First-principles data

## K3Ce3HfSe8 [R-3m]
r²SCAN+rVV10 results
net moment: 0.20 μB per atom

## orthorhombic NaP₂S₆Sc [Fdd2]
r²SCAN + SOC results
r2SCAN gap with the coupling: 2.99 eV

## Y6Pt2Se3S [C2/m]
r2SCAN results
elastic constant (C44): 39.2 GPa
elastic constant (C55): 37.3 GPa
elastic constant (C66): 39.3 GPa
elastic constant (C15): -11.5 GPa
elastic constant (C25): 11.2 GPa
elastic constant (C35): -1.3 GPa

## monoclinic AlSi₂Sr₂ [C2/m]
r2SCAN results
interband ε2 (3 eV): 12
interband ε2 (5 eV): 6.8

## monoclinic Li₇O₈RbSi₂ [C2/m]
r²SCAN shifted to the HSE06 gap results
refractive index at long wavelengths: 1.59
electronic permittivity: 2.52
refractive index at 589 nm: 1.60
birefringence at long wavelengths: 0.009
birefringence at 589 nm: 0.010
Abbe number: 67

## monoclinic EuS₆Y₃ [P2₁/m]
r2SCAN results
energy of formation: -2.29 eV per atom

## orthorhombic BaBi₂Ir [Cmcm]
r²SCAN+rVV10 results
interband ε2 (3 eV): 8.2
interband ε2 (5 eV): 10

## tetragonal GaIrScTi [P4mm]
r2SCAN results
states at the Fermi level per eV per atom of its element (Sc 3d): 0.75
states at the Fermi level per eV per atom of its element (Ti 3d): 1.13
states at the Fermi level per eV per atom of its element (Ir 5d): 0.65
states at the Fermi level per eV per atom of its element (Ga 4s): 0.051
states at the Fermi level per eV per atom of its element (Ga 4p): 0.15

## tetragonal AuNb₂Ru [P4/mmm]
r2SCAN results
absorption of a small sphere in water (400 to 700 nm): 11 μm²/μm³
absorption of a small sphere in water (700 to 1350 nm): 3.4 μm²/μm³

## triclinic BaGaB₄O₈(OH)·H₂O [P-1]
r2SCAN results
electron density of states mass: 0.55 m_e
effective density of conduction states at 300 K: 1e+19 per cm³
distance to the next conduction band: 1.48 eV
hole mass: 8.3 m_e
hole density of states mass: 8.9 m_e
effective density of valence states at 300 K: 6.7e+20 per cm³

## orthorhombic NiNpSn [Pnma]
r2SCAN results
nearest neighbours (Ni–Sn): 2.57 Å
nearest neighbours (Np–Ni): 2.88 Å

## monoclinic Br₈Ce₂InK [P2/m]
r²SCAN+U results
mean electron mass: 40.00 electron masses